Computed values

AlGaCu$_{2}$O$_{4}$ (P$\bar{3}$m1), at 12 GPa by r2SCAN meta-GGA (remark: without LO-TO splitting) → highest Γ-point phonon frequency 853 1/cm
Sn$_{6}$Se$_{2}$Te$_{3}$S (C2) by HSE06 hybrid DFT (remark: doubtful: the cell isn't fully relaxed) → enthalpy of formation -0.3 eV atom⁻¹
AuPS$_{2}$ (Pm) by PET-OMAD-S+D3(BJ) (machine-learned potential) → V/N 20 A^3/atom
Zn$_{5}$SSe$_{3}$Te (R3m) by r2SCAN+rVV10 → enthalpy of formation -0.8 eV atom⁻¹
InLuS$_{2}$ (P6$_{3}$/mmc) by DFT (PBEsol) → V/N 23 A^3/atom
BaGeP (P-6m2) by HSE06 hybrid DFT → enthalpy of formation -0.6 eV atom⁻¹
In$_{3}$CuPd$_{4}$ (P4/mmm) by r2SCAN meta-GGA → phonon-limited in-plane resistivity ρ$_{ab}$ at 300 K 8.189 μΩ cm, 300 K lattice-scattering resistivity along c 9.600 μΩ cm, electron-phonon coupling strength λ 0.327, electronic mean free path at T = 300 K 14.41 nm
Ir$_{3}$Ru$_{2}$NiSc$_{6}$ (C2/m), +3% axial strain in the [010] direction by r2SCAN meta-GGA → a 8.945 Å, b 6.611 Å, c-axis lattice parameter 7.076 Å, crystal density 9.272 g/cm³, mean distance to the closest neighbouring atom 2.773 Å, minimum first-shell coordination distance d$_{min}$ of Ir 2.773 Å